a freestanding ZrO₂ membrane with (-111) faces and 5 cation layers, derived from the monoclinic P21/c polymorph (per face and per 44 Å² cell: 1 O exchanged, each for 2 Cl) was studied in one-shot HSE06 on r²SCAN+rVV10 orbitals and geometries (remark: not checked against measurements; the k-mesh can miss a band edge), where its EA (bulk band edge, mean of both faces) equals 3.49 eV.
Within one-shot HSE06 on r²SCAN+rVV10 orbitals and geometries, a Pca2_1 Hf₀.₅Zr₀.₅O₂ (111) slab in vacuum (3 cation layers) (polar axis along c, alternating Hf and Zr planes, 4 H₂O adsorbed on each surface and 1 H⁺ transferred from the positive to the negative surface per 45 Å² cell) (remark: not checked against measurements; some molecules are loosely bound and turn easily; sensitive to the arrangement of H; the k-mesh can miss a band edge) is found to have an E_vac − E_CBM(bulk) at the positive polar face of 1.20 eV and an electron affinity E_vac − EC (bulk EC, surface with negative bound polarization charge) of 0.35 eV.
a free-standing (001) film of 6 cation layers cut from monoclinic (P21/c) HfO2 (with 2 × (O replaced by NH) on each face per 26 Å² cell) was studied in one-shot HSE06 on r²SCAN+rVV10 orbitals and geometries (remark: not checked against measurements; sensitive to the arrangement of H; the k-mesh can miss a band edge), where its EA (bulk band edge, mean of both faces) equals 0.81 eV.
the 8-cation-layer α-Al₂O₃(0001) slab (corundum, R-3c) in vacuum (planes indexed using lattice constants 4.8, 4.8, 13.0 Å, after adsorption of 2 H₂O on each face of the 20 Å² cell) was studied in one-shot HSE06 on r²SCAN+rVV10 orbitals and geometries (remark: not checked against measurements; some molecules are loosely bound and turn easily; sensitive to the arrangement of H; the k-mesh can miss a band edge), where its EA (bulk band edge, mean of both faces) equals 0.05 eV.